Relaxed structures from a DFT study of interstitial O near the interface of amorphous HfO2 on amorphous InGa3Zn2O8

They can include metastable forms and reference structures, such as a clean host or a free molecule. Learned potentials proposed many of the starting structures, and made any amorphous part.

A periodic cell (Ga30Hf40In10O161Zn20), relaxed in r2SCAN:
261
Lattice="11 0 0 0 11 0 0 0 25.96" pbc="T T T"
O 6.299 8.391 0.009
Ga 0.864 4.848 0.199
O 0.624 1.328 0.362
Ga 1.823 9.35 0.552
O 4.522 5.75 0.724
O 4.305 10.982 0.662
O 0.549 8.046 0.815
O 10.281 5.836 0.949
O 3.461 8.456 0.913
Zn 4.779 1.886 0.992
In 9.727 2.437 1.085
O 7.699 9.959 1.333
Zn 7.286 0.85 1.73
O 1.842 5.516 1.675
O 7.187 5.866 1.728
Zn 7.098 7.973 1.791
In 9.791 9.814 1.83
O 1.037 10.367 1.923
Ga 1.401 1.296 2.116
O 6.242 2.601 2.139
Zn 5.748 4.555 2.119
Ga 4.524 9.771 2.095
O 3.161 2.02 2.167
Ga 0.515 6.776 2.271
O 9.05 7.779 2.347
O 0.596 3.038 2.361
O 9.347 0.86 2.471
O 8.903 3.726 2.548
In 3.48 6.768 2.457
Ga 8.899 5.611 2.555
Zn 2.636 3.84 2.67
O 5.263 8.076 2.846
O 5.78 0.053 3.012
O 1.707 7.86 3.167
O 4.248 4.885 3.349
O 3.344 10.16 3.455
Zn 7.594 2.843 3.64
O 10.602 5.792 3.559
Zn 4.042 1.001 3.697
Ga 1.501 9.675 3.716
Ga 0.177 4.062 3.877
O 10.327 9.645 3.98
O 1.187 0.761 4.056
O 8.199 6.048 4.327
In 10.106 0.789 4.509
O 1.913 4.266 4.536
In 9.099 7.947 4.511
Ga 6.78 10.668 4.489
Ga 5.515 7.861 4.688
O 7.147 8.901 4.687
O 3.513 6.893 4.82
O 8.043 1.015 4.934
O 10.233 2.95 4.999
O 6.571 3.605 5.025
Ga 3.474 5.05 5.129
O 3.689 1.922 5.286
Ga 7.248 5.17 5.606
O 1.66 9.374 5.583
O 5.951 6.454 5.753
O 5.934 0.27 6.011
In 1.92 1.171 6.045
Ga 2.801 8.053 6.042
Zn 5.074 2.911 6.113
O 4.602 8.715 6.24
O 9.776 7.912 6.478
O 10.85 0.325 6.575
Zn 0.084 9.313 6.731
Ga 7.511 1.161 6.793
Ga 10.45 3.4 6.762
O 4.091 4.548 6.795
O 10.643 5.169 7.104
Ga 4.799 10.366 7.077
O 1.069 2.655 7.278
O 8.044 5.066 7.297
O 3.123 0.007 7.441
Zn 5.704 7.341 7.407
O 6.337 2.401 7.515
O 9.116 2.332 7.577
Ga 9.194 6.534 7.574
O 2.126 7.428 7.634
O 8.375 10.753 7.736
Zn 1.017 5.868 8.142
Ga 9.956 0.679 8.223
O 7.484 7.536 8.229
O 5.833 9.996 8.531
O 0.589 9.771 8.641
Ga 4.261 4.732 8.704
In 7.711 3.535 8.848
Ga 7.623 9.33 8.762
O 4.62 6.733 8.88
Zn 1.784 2.704 8.976
Ga 2.343 10.414 9.005
Zn 5.426 1.729 9.094
O 3.782 2.963 9.114
O 10.299 6.753 9.144
Ga 2.904 7.411 9.376
O 6.029 4.658 9.523
O 2.46 5.469 9.477
O 7.242 1.704 9.839
O 3.468 9.158 9.784
O 1.88 0.878 9.948
Ga 10.874 8.628 9.927
O 9.1 9.148 9.941
O 9.995 1.068 10.043
In 6.404 6.645 10.166
O 4.532 0.621 10.293
Ga 5.098 9.918 10.417
O 1.394 7.67 10.543
O 8.921 4.063 10.602
Ga 9.648 5.795 10.62
O 6.609 8.837 10.556
O 1.289 3.239 10.761
Ga 8.347 0.943 11.026
In 3.336 2.084 11.147
Zn 0.503 0.373 11.154
O 8.242 6.762 11.184
Ga 1.956 4.968 11.293
Ga 8.209 8.719 11.626
O 3.589 4.116 11.702
O 0.071 5.321 11.654
O 0.186 9.542 11.722
O 5.186 6.752 11.911
In 10.511 3.084 11.98
O 8.525 10.504 12.168
Zn 7.825 3.898 12.433
Ga 1.175 8.062 12.421
O 5.053 9.876 12.498
O 5.901 0.089 12.58
O 8.152 1.978 12.562
Ga 4.816 5.106 12.566
O 2.108 6.319 12.789
O 2.938 1.037 12.873
O 0.075 1.264 12.86
O 6.135 4.031 13.199
Zn 5.883 8.043 13.236
O 7.748 8.225 13.34
Zn 10.121 10.437 13.335
O 10.671 7.452 13.41
O 1.126 3.648 13.513
O 9.448 4.323 13.565
Zn 3.474 10.299 13.592
Hf 0.203 5.514 13.804
O 2.296 8.714 13.814
Hf 7.2 0.775 14.059
Hf 1.722 1.891 14.202
O 4.176 5.301 14.345
Hf 3.131 6.989 14.649
Zn 9.041 7.59 14.597
O 4.926 7.933 14.893
O 8.613 10.698 14.898
O 5.687 1.929 14.99
O 0.162 10.489 14.979
Hf 5.3 3.877 15.213
O 8.538 2.233 15.294
O 1.58 5.794 15.306
O 5.92 10.486 15.287
O 2.91 10.897 15.398
O 3.127 2.772 15.507
O 9.979 5.916 15.515
Hf 8.86 4.162 15.732
O 7.012 4.975 15.663
O 0.635 1.819 15.907
Hf 9.83 0.823 16.072
O 7.933 7.878 16.177
Hf 1.414 9.51 16.177
Hf 4.6 0.691 16.3
Hf 6.117 8.798 16.421
O 2.646 7.823 16.515
O 10.873 8.065 16.735
O 10.885 4.031 16.916
Hf 0.536 6.139 17.007
Hf 1.815 2.97 17.187
O 5.225 4.019 17.206
O 9.982 10.384 17.538
O 5.388 7.224 17.589
O 4.659 9.819 17.562
O 5.961 1.202 17.72
O 8.383 4.311 17.683
Hf 6.739 5.608 17.834
Hf 9.035 8.509 17.802
O 3.434 1.809 17.918
O 9.476 1.835 17.881
O 1.965 10.181 17.903
O 2.075 4.857 17.964
O 7.31 9.643 18.005
Hf 3.584 8.121 18.393
O 0.975 1.839 18.696
O 8.147 6.84 18.707
Hf 10.022 3.641 18.843
Hf 5.23 2.826 18.876
O 10.685 5.754 18.854
O 1.616 7.561 18.986
Hf 10.111 0.476 19.247
Hf 6.491 0.036 19.35
Hf 2.639 0.502 19.382
O 6.055 4.755 19.495
O 3.782 6.455 19.645
O 10.076 8.413 19.574
O 6.923 2.113 19.857
Hf 1.746 5.659 19.892
O 4.627 0.949 20.035
O 3.325 9.457 20.028
O 8.812 4.514 20.209
O 0.762 10.779 20.233
O 8.41 10.828 20.16
O 0.681 3.956 20.319
Hf 9.416 6.472 20.43
O 9.813 2.119 20.479
O 4.121 3.45 20.458
Hf 0.883 8.764 20.533
O 6.162 9.782 20.984
O 2.341 1.619 21.164
Hf 4.706 5.34 21.18
Hf 7.626 3.29 21.325
O 0.372 6.779 21.259
O 8.046 7.68 21.333
Hf 0.533 2.347 21.515
O 2.627 5.59 21.727
Hf 8.131 9.618 21.844
Hf 4.362 9.054 21.857
Hf 4.187 2.028 22.041
O 6.606 4.907 22.011
O 5.282 7.194 22.005
O 10.273 9.447 21.964
O 2.282 8.43 22.099
O 9.103 5.664 22.436
O 6.205 2.154 22.522
O 4.194 10.966 22.523
O 4.22 3.996 22.918
Hf 7.233 6.665 22.949
O 8.68 2.822 22.986
O 0.449 3.496 23.13
Hf 1.631 6.756 23.07
O 0.422 0.946 23.226
O 7.234 8.695 23.519
O 8.689 10.761 23.509
Hf 10.683 10.161 23.765
Hf 9.628 4.407 23.912
O 3.165 1.72 24.034
O 0.344 8.204 23.971
O 4.28 8.924 24.005
Hf 7.093 2.2 24.42
O 3.107 6.372 24.393
O 0.315 5.791 24.509
O 5.805 5.972 24.471
Hf 3.922 10.86 24.56
O 6.067 0.303 24.674
Hf 1.254 2.192 24.654
O 8.513 6.508 24.712
Hf 4.136 4.492 24.809
O 1.921 10.284 24.949
O 8.023 3.911 25.12
Hf 7.504 9.971 25.165
O 5.411 3.002 25.408
Hf 10.203 7.356 25.399
Hf 4.644 7.463 25.357
O 10.671 3.498 25.531
O 2.325 3.829 25.478
O 9.612 9.408 25.522
Zn 7.197 5.486 25.829
O 8.201 1.251 25.884

A periodic cell (Ga30Hf40In10O161Zn20), relaxed in r2SCAN:
261
Lattice="11 0 0 0 11 0 0 0 25.96" pbc="T T T"
O 6.313 8.383 0.012
Ga 0.886 4.838 0.206
O 0.617 1.305 0.354
Ga 1.829 9.339 0.56
O 4.527 5.735 0.745
O 4.304 10.977 0.658
O 0.561 8.03 0.821
O 3.467 8.45 0.918
Zn 4.782 1.882 0.973
O 10.289 5.826 0.956
In 9.725 2.438 1.075
O 7.712 9.95 1.336
Zn 7.292 0.843 1.729
O 1.842 5.501 1.7
O 7.186 5.858 1.713
Zn 7.092 7.964 1.79
In 9.797 9.815 1.835
O 1.043 10.357 1.939
Ga 1.397 1.288 2.101
O 3.153 2.013 2.136
O 6.231 2.611 2.145
Zn 5.715 4.563 2.084
Ga 4.51 9.765 2.093
Ga 0.52 6.776 2.283
O 9.049 7.773 2.339
O 0.588 3.033 2.35
O 9.342 0.868 2.472
Ga 8.902 5.618 2.533
In 3.477 6.75 2.475
O 8.918 3.729 2.559
Zn 2.629 3.815 2.687
O 5.235 8.073 2.86
O 5.781 0.05 2.976
O 1.72 7.872 3.158
O 4.231 4.857 3.366
O 3.357 10.186 3.477
Zn 7.569 2.872 3.628
O 10.599 5.8 3.57
Zn 4.087 1.029 3.668
Ga 1.524 9.683 3.737
Ga 0.134 4.054 3.856
O 1.174 0.787 4.044
O 10.297 9.652 3.994
O 8.172 6.053 4.292
In 10.075 0.799 4.507
In 9.047 7.956 4.49
Ga 6.73 10.662 4.484
O 1.869 4.177 4.577
Ga 5.455 7.895 4.709
O 7.098 8.899 4.693
O 3.447 6.834 4.836
O 8.002 0.983 4.94
O 10.208 2.966 5.018
O 6.636 3.568 5.107
Ga 3.444 4.988 5.146
O 3.737 2.115 5.15
Ga 7.21 5.209 5.566
O 1.603 9.306 5.582
O 5.886 6.453 5.721
In 1.922 1.498 5.905
O 5.83 0.255 5.976
Ga 2.708 7.968 6.055
Zn 5.098 2.931 6.175
O 4.516 8.695 6.275
O 10.793 0.382 6.533
O 9.695 7.926 6.456
Zn 10.964 9.365 6.603
Ga 7.438 1.123 6.769
Ga 10.362 3.412 6.791
O 4.065 4.536 6.836
Ga 4.637 10.385 7.062
O 2.985 0.206 7.263
O 1.024 2.76 7.287
O 7.891 5.202 7.301
O 10.453 5.16 7.273
Zn 5.601 7.255 7.408
O 6.302 2.332 7.589
O 9.049 2.321 7.59
Ga 9.081 6.636 7.624
O 1.965 7.322 7.594
O 8.282 10.769 7.785
Ga 9.919 0.609 8.209
Zn 0.884 5.822 8.238
O 7.369 7.654 8.214
O 5.733 10.355 8.549
O 0.283 9.884 8.6
In 7.66 3.626 8.723
Ga 2.079 10.463 8.706
Ga 4.159 4.697 8.768
Ga 7.43 9.417 8.834
O 4.502 6.707 8.896
Zn 1.712 2.704 9.004
O 3.728 2.888 9.111
O 3.382 9.231 9.074
Zn 5.447 1.588 9.172
O 10.167 6.929 9.205
Ga 2.777 7.446 9.312
O 2.335 5.473 9.543
O 5.95 4.653 9.552
O 1.897 0.81 9.907
O 9.906 1.033 10.045
Ga 10.688 8.73 9.992
O 7.135 2.082 10.139
O 8.903 9.374 10.124
In 6.304 6.654 10.171
Ga 4.766 9.871 10.303
O 8.807 4.192 10.498
O 1.35 7.912 10.502
O 6.36 8.845 10.463
O 4.771 0.654 10.677
Ga 9.525 5.902 10.682
O 1.116 3.183 10.759
Ga 8.295 0.935 10.99
In 3.314 2.025 11.123
Zn 0.501 0.494 11.165
O 8.124 6.91 11.168
Ga 1.842 4.882 11.37
O 3.518 4.061 11.635
Zn 7.278 3.476 11.683
O 10.978 5.391 11.653
Ga 7.887 8.853 11.674
O 3.721 9.076 11.655
O 0.102 9.641 11.803
O 5.252 6.588 11.963
In 10.332 3.129 12.059
O 7.627 10.714 12.191
Ga 1.26 8.129 12.42
O 8.444 2.067 12.508
Ga 4.774 4.97 12.538
O 4.746 9.43 12.701
O 2.115 6.388 12.754
O 2.955 1.076 12.923
O 0.14 1.303 12.914
O 6.072 3.803 13.074
O 1.254 3.813 13.326
Zn 5.826 7.865 13.303
O 10.68 7.521 13.404
O 7.678 8.285 13.391
Zn 10.391 10.411 13.443
O 9.627 4.286 13.716
Zn 3.39 10.324 13.662
Hf 0.205 5.596 13.818
O 2.184 8.68 14.042
Hf 7.427 0.828 14.065
Hf 1.785 2.115 14.126
O 4.226 5.242 14.317
Zn 9.073 7.645 14.548
Hf 3.169 6.934 14.666
O 8.883 10.697 14.7
O 5.742 1.853 14.919
O 4.973 7.811 15.027
O 0.321 10.503 15.129
Hf 5.343 3.807 15.184
O 6.18 10.453 15.249
O 8.566 2.148 15.296
O 1.623 5.742 15.293
O 3.183 2.882 15.473
O 3.061 10.841 15.499
O 7.061 4.92 15.598
O 10.025 5.947 15.577
Hf 8.918 4.164 15.677
O 0.695 1.928 15.809
Hf 9.987 0.824 16.079
O 8.046 7.878 16.164
Hf 1.563 9.416 16.181
Hf 4.77 0.585 16.294
Hf 6.219 8.732 16.413
O 2.718 7.664 16.586
O 10.981 8.063 16.786
O 10.98 4.033 16.946
Hf 0.629 6.131 17.023
Hf 1.912 2.97 17.175
O 5.317 3.964 17.186
O 4.785 9.781 17.529
O 9.993 10.38 17.536
O 6.084 1.168 17.722
O 8.453 4.289 17.661
O 5.507 7.193 17.652
Hf 6.806 5.553 17.843
Hf 9.121 8.473 17.817
O 3.544 1.771 17.865
O 9.588 1.832 17.864
O 2.121 10.055 17.94
O 2.168 4.834 17.98
O 7.389 9.584 18.037
Hf 3.676 8.079 18.419
O 1.091 1.754 18.627
O 8.222 6.799 18.708
Hf 10.083 3.639 18.826
Hf 5.301 2.778 18.866
O 10.763 5.746 18.872
O 1.7 7.536 19.044
Hf 10.184 0.453 19.244
Hf 2.718 0.467 19.341
Hf 6.576 10.994 19.355
O 6.138 4.697 19.503
O 3.855 6.398 19.646
O 10.136 8.392 19.598
O 6.994 2.078 19.865
Hf 1.81 5.629 19.904
O 4.694 0.922 20.017
O 3.461 9.417 20.044
O 8.878 4.492 20.214
O 0.836 10.742 20.209
O 8.486 10.808 20.17
O 0.762 3.908 20.293
O 4.184 3.42 20.448
Hf 9.469 6.453 20.438
O 9.902 2.093 20.46
Hf 0.938 8.739 20.549
O 6.236 9.776 21.01
O 2.396 1.584 21.145
Hf 4.752 5.307 21.186
Hf 7.662 3.286 21.315
O 0.416 6.748 21.286
O 8.104 7.668 21.347
Hf 0.599 2.325 21.517
O 2.682 5.578 21.741
Hf 4.432 9.039 21.864
Hf 8.194 9.608 21.857
Hf 4.229 2.001 22.03
O 6.643 4.891 22.025
O 5.333 7.172 22.006
O 10.333 9.447 21.982
O 2.332 8.418 22.11
O 9.137 5.646 22.442
O 6.243 2.139 22.519
O 4.243 10.951 22.53
O 4.249 3.965 22.916
O 8.716 2.806 22.975
Hf 7.267 6.658 22.951
O 0.49 3.485 23.13
Hf 1.665 6.748 23.074
O 0.466 0.936 23.226
O 7.268 8.687 23.525
O 8.731 10.754 23.526
Hf 10.732 10.154 23.787
Hf 9.665 4.385 23.903
O 3.189 1.703 24.037
O 0.379 8.192 23.984
O 4.304 8.906 24.02
Hf 7.119 2.186 24.411
O 3.135 6.35 24.405
O 0.344 5.779 24.518
O 5.822 5.956 24.483
Hf 3.941 10.843 24.56
O 6.089 0.293 24.682
Hf 1.281 2.182 24.66
O 8.533 6.501 24.715
Hf 4.158 4.476 24.799
O 1.929 10.271 24.953
O 8.061 3.89 25.119
Hf 7.529 9.961 25.168
O 5.442 2.996 25.406
Hf 10.223 7.343 25.399
Hf 4.661 7.447 25.37
O 10.7 3.489 25.533
O 2.35 3.817 25.489
O 9.638 9.397 25.534
Zn 7.224 5.463 25.818
O 8.214 1.242 25.893

A periodic cell (Ga30Hf40In10O161Zn20, charge -1, net moment 1 μB), relaxed in r2SCAN:
261
Lattice="11 0 0 0 11 0 0 0 25.96" pbc="T T T"
O 6.327 8.404 0.035
Ga 0.886 4.842 0.203
O 0.645 1.309 0.345
Ga 1.83 9.343 0.536
O 4.274 0.015 0.634
O 4.457 5.834 0.648
O 0.579 8.017 0.811
O 3.48 8.487 0.885
Zn 4.834 1.907 1.028
O 10.293 5.825 0.963
In 9.755 2.434 1.093
O 7.759 9.966 1.332
Zn 7.323 0.841 1.706
O 1.852 5.478 1.689
O 7.159 5.771 1.814
Zn 7.089 7.941 1.804
In 9.817 9.829 1.843
O 1.046 10.349 1.925
Ga 4.494 9.756 2.047
Ga 1.427 1.268 2.111
O 3.18 2.001 2.153
O 6.359 2.497 2.21
O 0.609 3.003 2.34
Ga 0.57 6.766 2.283
O 9.032 7.777 2.324
In 3.532 6.704 2.419
O 9.353 0.897 2.538
Ga 8.935 5.641 2.543
O 9.021 3.736 2.635
Zn 2.619 3.792 2.689
Zn 6.004 4.38 2.706
O 5.242 8.044 2.857
O 5.774 10.982 2.886
O 1.782 7.862 3.127
O 4.223 4.828 3.363
O 3.363 10.166 3.457
O 10.634 5.815 3.566
Zn 4.105 0.979 3.694
Ga 1.546 9.659 3.736
Zn 7.865 2.641 3.779
Ga 0.082 4.028 3.825
O 10.333 9.643 3.975
O 1.197 0.751 4.059
O 8.246 6.091 4.311
Ga 6.757 10.621 4.366
O 1.828 4.186 4.539
In 9.104 7.976 4.509
In 10.114 0.746 4.605
O 6.579 3.732 4.747
Ga 5.473 7.85 4.698
O 7.12 8.874 4.689
O 3.444 6.789 4.852
O 7.998 0.902 4.998
O 3.709 2.124 5.125
O 10.215 2.944 5.054
Ga 3.394 4.949 5.141
Ga 7.29 5.205 5.554
O 1.632 9.277 5.583
O 5.657 0.227 5.72
O 5.932 6.416 5.706
In 1.964 1.399 5.966
Zn 5.185 2.938 5.991
Ga 2.719 7.923 6.07
O 4.536 8.614 6.279
O 9.769 7.974 6.469
O 10.94 0.416 6.6
Ga 10.574 3.471 6.807
O 4.112 4.484 6.786
Zn 0.073 9.378 6.751
Ga 7.156 0.713 6.903
Ga 4.659 10.314 6.971
O 10.653 5.26 7.112
O 8.05 5.116 7.228
O 1.244 2.815 7.298
O 3.061 0.115 7.361
O 6.378 2.321 7.361
Zn 5.68 7.22 7.395
Ga 9.204 6.591 7.556
O 2.045 7.392 7.682
O 8.519 10.684 7.67
O 9.341 2.497 7.754
O 6.075 10.441 8.134
Ga 9.947 0.779 8.217
O 7.454 7.572 8.17
Zn 0.982 5.829 8.269
In 7.742 3.539 8.708
Ga 4.246 4.668 8.688
Ga 7.57 9.354 8.734
O 0.513 9.819 8.67
O 4.557 6.66 8.852
Ga 2.278 10.418 8.9
Zn 5.405 1.687 9.051
Zn 1.892 2.58 9.062
O 3.841 2.912 9.226
O 10.272 6.873 9.168
O 6.045 4.623 9.385
Ga 2.861 7.408 9.405
O 3.567 9.174 9.389
O 2.42 5.482 9.58
O 7.236 1.752 9.684
O 2.039 0.803 10.049
Ga 10.789 8.71 9.997
O 8.975 9.201 10.023
O 9.957 0.972 10.073
In 6.318 6.565 10.146
O 4.747 0.528 10.409
O 6.403 8.824 10.353
O 8.856 4.184 10.521
O 0.984 3.279 10.575
Ga 9.602 5.896 10.624
O 1.436 7.927 10.62
Ga 4.823 9.759 10.697
Ga 8.254 1.017 10.937
Zn 0.587 0.381 11.184
O 8.129 6.796 11.16
Ga 1.823 4.803 11.31
In 3.593 1.89 11.464
O 0.045 5.477 11.631
Ga 7.936 8.746 11.572
O 3.433 3.96 11.818
O 10.974 9.575 11.842
In 10.317 3.083 11.853
O 5.108 6.592 11.861
O 7.887 10.618 12.086
Zn 7.813 4.094 12.319
O 8.213 2.138 12.431
O 4.372 9.3 12.38
Ga 1.078 8.093 12.53
Ga 4.659 5.018 12.624
O 5.319 1.222 12.703
O 10.766 1.205 12.718
O 2.463 0.945 12.941
O 2.098 6.361 12.851
O 6.143 4.068 13.09
Zn 9.687 10.587 13.058
Zn 5.638 8.017 13.17
O 0.962 3.647 13.273
O 7.54 8.246 13.294
O 10.529 7.418 13.416
O 9.344 4.508 13.539
Zn 3.356 10.311 13.596
Hf 0.191 5.519 13.792
Hf 6.955 1.1 13.971
O 2 8.674 14.106
Hf 1.163 1.865 14.205
O 4.293 5.251 14.469
Zn 8.869 7.439 14.46
O 8.614 0.015 14.649
Hf 3.13 6.93 14.703
O 5.159 2.002 14.935
O 4.9 7.963 14.962
O 7.589 2.662 15.135
O 10.333 2.451 15.204
Hf 5.792 3.96 15.17
O 0.446 0.084 15.283
O 1.613 5.69 15.303
O 6.057 10.623 15.292
O 3.142 10.603 15.494
O 10.09 5.838 15.601
O 2.322 2.542 15.659
Hf 9.057 4.062 15.702
O 7.234 5.269 15.692
Hf 9.712 0.79 16.079
O 8.033 8.015 16.089
Hf 1.473 9.523 16.167
Hf 4.607 0.673 16.351
Hf 6.184 8.841 16.365
O 2.639 7.696 16.598
O 10.955 8.084 16.703
Hf 0.682 6.194 17.024
O 0.078 3.983 17.09
O 5.382 4.023 17.152
Hf 1.916 3.101 17.45
O 10.122 10.354 17.513
O 8.461 4.278 17.648
O 5.496 7.265 17.59
O 6.071 1.227 17.699
O 4.84 9.834 17.673
Hf 6.826 5.641 17.799
Hf 9.125 8.495 17.771
O 9.424 1.808 17.861
O 2.176 10.061 17.914
O 3.556 1.851 17.951
O 2.277 5.024 17.999
O 7.447 9.675 17.962
Hf 3.656 8.146 18.398
O 1.006 1.646 18.548
O 8.241 6.847 18.668
Hf 10.018 3.635 18.842
Hf 5.351 2.849 18.854
O 10.755 5.774 18.863
O 1.671 7.593 19.043
Hf 10.187 0.447 19.22
Hf 6.551 0.019 19.309
Hf 2.736 0.446 19.377
O 6.136 4.768 19.488
O 10.129 8.434 19.58
O 3.863 6.525 19.699
O 7.003 2.115 19.868
Hf 1.802 5.697 19.915
O 4.709 0.946 20.029
O 3.397 9.47 20.073
O 0.843 3.87 20.156
O 8.877 4.531 20.243
O 0.837 10.762 20.221
O 8.474 10.827 20.155
O 9.918 2.111 20.446
O 4.209 3.459 20.445
Hf 9.469 6.496 20.428
Hf 0.931 8.771 20.568
O 6.224 9.781 20.984
O 2.399 1.623 21.115
Hf 4.758 5.354 21.185
Hf 7.648 3.313 21.338
O 0.403 6.763 21.277
O 8.088 7.686 21.334
Hf 0.603 2.361 21.507
O 2.667 5.579 21.735
Hf 8.183 9.627 21.836
Hf 4.426 9.062 21.868
Hf 4.239 2.041 22.025
O 6.646 4.922 22.026
O 5.339 7.2 22.047
O 10.327 9.459 21.971
O 2.319 8.425 22.122
O 6.247 2.165 22.532
O 9.147 5.693 22.461
O 4.252 10.986 22.516
O 4.264 4.001 22.928
O 8.708 2.847 22.992
Hf 7.281 6.673 22.977
O 0.476 3.526 23.102
Hf 1.653 6.752 23.079
O 0.46 0.959 23.2
O 7.297 8.693 23.538
O 8.734 10.764 23.512
Hf 10.734 10.166 23.778
Hf 9.636 4.426 23.941
O 3.172 1.726 24.007
O 0.346 8.19 23.973
O 4.306 8.957 24.001
O 3.147 6.387 24.347
Hf 7.119 2.199 24.432
O 0.338 5.792 24.533
O 5.853 5.966 24.487
Hf 1.274 2.201 24.645
Hf 3.933 10.877 24.555
O 6.103 0.308 24.692
Hf 4.167 4.507 24.832
O 8.524 6.454 24.765
O 1.911 10.274 24.922
O 8.052 3.89 25.163
Hf 7.548 9.979 25.171
Hf 4.678 7.47 25.338
O 5.443 3.005 25.426
Hf 10.208 7.353 25.413
O 10.697 3.491 25.527
O 2.346 3.834 25.465
O 9.655 9.412 25.53
O 8.264 1.241 25.872
Zn 7.145 5.414 25.908
